Simulation summary

With r2SCAN+rVV10, we obtain for orthorhombic K2P2S6 (Immm) a percent a-axis strain at 1% volumetric strain of 0.25, an axial strain ε_b (%) at a volume strain of 1% of 0.54 and a relative change in cell parameter c (%) for a relative volume change of 1% of 0.21.
With r2SCAN+U, we obtain for monoclinic FeSn(PO4)2 (P2_1/m) a percent a-axis strain at 1% volumetric strain of 0.29, an axial strain ε_b (%) at a volume strain of 1% of 0.37 and a relative change in cell parameter c (%) for a relative volume change of 1% of 0.35.
With r2SCAN meta-GGA, we obtain for orthorhombic CaGe2O5 a percent a-axis strain at 1% volumetric strain of 0.53, an axial strain ε_b (%) at a volume strain of 1% of 0.21 and a relative change in cell parameter c (%) for a relative volume change of 1% of 0.26.
Calculations on Ag2CuSbS4 (I-42m) with r2SCAN meta-GGA yield a percent a-axis strain at 1% volumetric strain of 0.41 and a relative change in cell parameter c (%) for a relative volume change of 1% of 0.19.
With r2SCAN meta-GGA, we obtain for CaMg3(CO3)4 (R32) a percent a-axis strain at 1% volumetric strain of 0.21 and a relative change in cell parameter c (%) for a relative volume change of 1% of 0.57.
With r2SCAN meta-GGA, we obtain for tetragonal Zr2Fe a percent a-axis strain at 1% volumetric strain of 0.32 and a relative change in cell parameter c (%) for a relative volume change of 1% of 0.35.
Calculations on monoclinic Cu2Al2Te3S (C2) with r2SCAN+rVV10 yield a percent a-axis strain at 1% volumetric strain of 0.31, an axial strain ε_b (%) at a volume strain of 1% of 0.36 and a relative change in cell parameter c (%) for a relative volume change of 1% of 0.33.
With r2SCAN+U, we obtain for triclinic Y5V2O12 (P-1) a percent a-axis strain at 1% volumetric strain of 0.40, an axial strain ε_b (%) at a volume strain of 1% of 0.26 and a relative change in cell parameter c (%) for a relative volume change of 1% of 0.38.
Calculations on trigonal Sr3P6O6N8 (P-3) with r2SCAN meta-GGA yield a percent a-axis strain at 1% volumetric strain of 0.25 and a relative change in cell parameter c (%) for a relative volume change of 1% of 0.49.
Calculations on trigonal barium tetrathiophosphate (P-3m1) with r2SCAN+rVV10 yield a percent a-axis strain at 1% volumetric strain of 0.37 and a relative change in cell parameter c (%) for a relative volume change of 1% of 0.27.
Calculations on MnInO3 (P63/mmc) with r2SCAN+U (remark: In frozen waves, with the same functional and other k-points, the mode nearest to the one at 305 cm⁻¹ lies at 318, so that frequency is doubtful) yield a percent a-axis strain at 1% volumetric strain of 0.34 and a relative change in cell parameter c (%) for a relative volume change of 1% of 0.32.
Calculations on orthorhombic dicalcium silicide with r2SCAN meta-GGA yield a percent a-axis strain at 1% volumetric strain of 0.49, an axial strain ε_b (%) at a volume strain of 1% of 0.23 and a relative change in cell parameter c (%) for a relative volume change of 1% of 0.27.
Calculations on MgCdGe2P4 (I-4) with r2SCAN meta-GGA yield a percent a-axis strain at 1% volumetric strain of 0.30 and a relative change in cell parameter c (%) for a relative volume change of 1% of 0.40.
With r2SCAN+rVV10, we obtain for Mg2Cd3TeS4 (I-4m2) a percent a-axis strain at 1% volumetric strain of 0.23 and a relative change in cell parameter c (%) for a relative volume change of 1% of 0.53.
Calculations on hexagonal Mn5Si3 (P63/mcm) with r2SCAN meta-GGA yield a percent a-axis strain at 1% volumetric strain of 0.32 and a relative change in cell parameter c (%) for a relative volume change of 1% of 0.36.
Calculations on orthorhombic Sb3AsS6 (Pmc2_1) with r2SCAN+rVV10 yield a percent a-axis strain at 1% volumetric strain of 0.04, an axial strain ε_b (%) at a volume strain of 1% of 0.37 and a relative change in cell parameter c (%) for a relative volume change of 1% of 0.59.
With r2SCAN+U, we obtain for tetragonal SnVO4 (I4_1md) a percent a-axis strain at 1% volumetric strain of 0.39 and a relative change in cell parameter c (%) for a relative volume change of 1% of 0.21.
With r2SCAN+rVV10, we obtain for triclinic Te2O3F2 (P-1) a percent a-axis strain at 1% volumetric strain of 0.44, an axial strain ε_b (%) at a volume strain of 1% of 0.24 and a relative change in cell parameter c (%) for a relative volume change of 1% of 0.28.
With r2SCAN+rVV10, we obtain for monoclinic Ag2CdSnSe3S (Cm) a percent a-axis strain at 1% volumetric strain of 0.37, an axial strain ε_b (%) at a volume strain of 1% of 0.34 and a relative change in cell parameter c (%) for a relative volume change of 1% of 0.34.
Calculations on Pd8Se (I4/mmm) with r2SCAN meta-GGA yield a percent a-axis strain at 1% volumetric strain of 0.35 and a relative change in cell parameter c (%) for a relative volume change of 1% of 0.29.